Mg2Ni5GeB2 (P4/mbm) / r2SCAN / occupation n_2p per B atom: 2.9 / centre of gravity of the occupied B 2p states with respect to the Fermi energy: -4.65 eV
Au4SiSb (P-1) / r2SCAN / occupation n_5d per Au atom: 9.7 / centre of gravity of the occupied Au 5d states with respect to the Fermi energy: -4.85 eV / occupation n_3p per Si atom: 3.1 / centre of gravity of the occupied Si 3p states with respect to the Fermi energy: -4.52 eV / occupation n_5s per Sb atom: 1.9 / centre of gravity of the occupied Sb 5s states with respect to the Fermi energy: -9.14 eV
Sc-Hf-W compound ScHfW4 (F-43m) / r2SCAN / occupation n_3d per Sc atom: 1.8 / centre of gravity of the occupied Sc 3d states with respect to the Fermi energy: -1.29 eV / occupation n_5d per Hf atom: 3.0 / centre of gravity of the occupied Hf 5d states with respect to the Fermi energy: -1.48 eV / occupation n_5d per W atom: 5.0 / centre of gravity of the occupied W 5d states with respect to the Fermi energy: -2.13 eV
Mn2NiSb6 (P-31m) / r2SCAN / occupation n_5p per Sb atom: 3.4 / centre of gravity of the occupied Sb 5p states with respect to the Fermi energy: -3.03 eV
Sb3Te (Pmm2) / r2SCAN+rVV10 / occupation n_5s per Sb atom: 1.8 / centre of gravity of the occupied Sb 5s states with respect to the Fermi energy: -9.30 eV / occupation n_5p per Sb atom: 3.1 / centre of gravity of the occupied Sb 5p states with respect to the Fermi energy: -3.37 eV / occupation n_5s per Te atom: 1.9 / centre of gravity of the occupied Te 5s states with respect to the Fermi energy: -11.89 eV
cesium thallium manganese bromide CsTl2MnBr6 (P2_1/c) / r2SCAN+U+rVV10 / occupation n_5p per Cs atom: 6.0 / occupied Cs 5p band center relative to the valence band maximum: -7.38 eV / occupation n_6s per Tl atom: 1.9 / occupied Tl 6s band center relative to the valence band maximum: -3.60 eV / occupation n_6p per Tl atom: 0.9 / occupation n_3d per Mn atom: 5.1
strontium lanthanum manganese nitride SrLaMnN4 (P2_1/m) / r2SCAN / occupation n_5d per La atom: 1.4 / occupied La 5d band center relative to the valence band maximum: -2.36 eV / occupation n_4f per La atom: 0.2 / occupied La 4f band center relative to the valence band maximum: -1.23 eV / occupation n_3d per Mn atom: 4.9 / occupied Mn 3d band center relative to the valence band maximum: -3.86 eV
Hf-Rh-In compound Hf4RhIn (P4/mmm) / r2SCAN / occupation n_5p per In atom: 2.3 / centre of gravity of the occupied In 5p states with respect to the Fermi energy: -3.08 eV
potassium sodium zinc fluoride KNa2ZnF6 (P2_1/c) / r2SCAN / occupation n_3p per K atom: 6.0 / centre of gravity of the occupied K 3p states with respect to the Fermi energy: -10.15 eV / occupation n_3d per Zn atom: 9.6 / centre of gravity of the occupied Zn 3d states with respect to the Fermi energy: -4.84 eV / occupation n_2p per F atom: 5.7 / centre of gravity of the occupied F 2p states with respect to the Fermi energy: -1.81 eV
Ni(N2H4)3(NO3)2 (P-3c1) / r2SCAN+rVV10 / occupation n_3d per Ni atom: 8.3 / occupied Ni 3d band center relative to the valence band maximum: -1.47 eV / occupation n_2p per O atom: 4.5 / occupied O 2p band center relative to the valence band maximum: -4.25 eV / occupation n_2p per N atom: 3.3 / occupied N 2p band center relative to the valence band maximum: -6.64 eV
CsScP2SeS6 (C2) / r2SCAN+rVV10 / occupation n_3p per S atom: 4.6 / occupied S 3p band center relative to the valence band maximum: -2.10 eV
hafnium tantalum vanadium germanide HfTaV2Ge2 (P4mm) / r2SCAN / occupation n_5d per Hf atom: 3.2 / centre of gravity of the occupied Hf 5d states with respect to the Fermi energy: -2.63 eV / occupation n_5d per Ta atom: 4.1 / centre of gravity of the occupied Ta 5d states with respect to the Fermi energy: -2.49 eV / occupation n_3d per V atom: 4.0 / centre of gravity of the occupied V 3d states with respect to the Fermi energy: -1.84 eV
lutetium zinc phosphide LuZn3P3 (P6_3/mmc) / r2SCAN / occupation n_5d per Lu atom: 2.1 / occupation n_4f per Lu atom: 14 / occupied Lu 4f band center relative to the valence band maximum: -5.57 eV / occupation n_3d per Zn atom: 10 / occupied Zn 3d band center relative to the valence band maximum: -7.60 eV / occupation n_3p per P atom: 4.5
La-Rh-Ir-Au compound La4RhIrAu2 (P2/m) / r2SCAN / occupation n_5d per La atom: 2.1 / centre of gravity of the occupied La 5d states with respect to the Fermi energy: -2.42 eV / occupation n_4f per La atom: 0.2 / centre of gravity of the occupied La 4f states with respect to the Fermi energy: -2.15 eV / occupation n_4d per Rh atom: 8.4 / centre of gravity of the occupied Rh 4d states with respect to the Fermi energy: -2.37 eV
La6CoIrPt2 (R3) / r2SCAN / occupation n_5d per La atom: 2.1 / centre of gravity of the occupied La 5d states with respect to the Fermi energy: -2.18 eV / occupation n_4f per La atom: 0.2 / centre of gravity of the occupied La 4f states with respect to the Fermi energy: -2.06 eV / occupation n_3d per Co atom: 8.0 / centre of gravity of the occupied Co 3d states with respect to the Fermi energy: -1.46 eV
Sc-Hf-In-Ga compound ScHfInGa (P4mm) / r2SCAN / occupation n_5p per In atom: 2.3 / centre of gravity of the occupied In 5p states with respect to the Fermi energy: -2.93 eV / occupation n_4s per Ga atom: 1.1 / centre of gravity of the occupied Ga 4s states with respect to the Fermi energy: -6.72 eV / occupation n_4p per Ga atom: 2.3 / centre of gravity of the occupied Ga 4p states with respect to the Fermi energy: -2.80 eV
C4H12Cl4FeP (P63mc) / r2SCAN+rVV10 / occupation n_3d per Fe atom: 6.0 / occupied Fe 3d band center relative to the valence band maximum: -3.43 eV / occupation n_2p per C atom: 3.6 / occupied C 2p band center relative to the valence band maximum: -3.94 eV / occupation n_3p per P atom: 2.5 / occupation n_1s per H atom: 0.7
LaSbO2Se (Cmcm) / r2SCAN / occupation n_5d per La atom: 1.5 / occupied La 5d band center relative to the valence band maximum: -3.05 eV / occupation n_4f per La atom: 0.2 / occupied La 4f band center relative to the valence band maximum: -1.77 eV / occupation n_5s per Sb atom: 1.5 / occupied Sb 5s band center relative to the valence band maximum: -6.88 eV
C8H3ClN3OS4 (Pna2_1) / r2SCAN+rVV10 / occupation n_2p per C atom: 2.4 / centre of gravity of the occupied C 2p states with respect to the Fermi energy: -6.95 eV / occupation n_1s per H atom: 0.6 / centre of gravity of the occupied H 1s states with respect to the Fermi energy: -7.33 eV / occupation n_2p per O atom: 4.6 / centre of gravity of the occupied O 2p states with respect to the Fermi energy: -4.62 eV
potassium cadmium fluoride K5Cd3F12 (P-62m) / r2SCAN / occupation n_3p per K atom: 6.0 / centre of gravity of the occupied K 3p states with respect to the Fermi energy: -9.84 eV / occupation n_4d per Cd atom: 9.9 / centre of gravity of the occupied Cd 4d states with respect to the Fermi energy: -5.16 eV / occupation n_2p per F atom: 5.7 / centre of gravity of the occupied F 2p states with respect to the Fermi energy: -1.47 eV
K2AlF5·H2O (Cmcm) / r2SCAN / occupation n_1s per H atom: 0.3 / occupied H 1s band center relative to the valence band maximum: -5.54 eV / occupation n_2p per F atom: 5.7 / occupied F 2p band center relative to the valence band maximum: -2.19 eV
rubidium potassium indium iodide Rb3KIn2I6 (C2/m) / r2SCAN+rVV10 / occupation n_4p per Rb atom: 6.0 / occupied Rb 4p band center relative to the valence band maximum: -10.40 eV / occupation n_3p per K atom: 6.0 / occupied K 3p band center relative to the valence band maximum: -13.23 eV / occupation n_5s per In atom: 2.0 / occupied In 5s band center relative to the valence band maximum: -2.43 eV
CaIr2GeSi (I4mm) / r2SCAN / occupation n_3p per Si atom: 3.0 / centre of gravity of the occupied Si 3p states with respect to the Fermi energy: -4.43 eV
Hf-Fe-Ru-Ga compound HfFeRuGa (I-4m2) / r2SCAN / occupation n_4s per Ga atom: 1.1 / centre of gravity of the occupied Ga 4s states with respect to the Fermi energy: -7.47 eV / occupation n_4p per Ga atom: 2.4 / centre of gravity of the occupied Ga 4p states with respect to the Fermi energy: -3.51 eV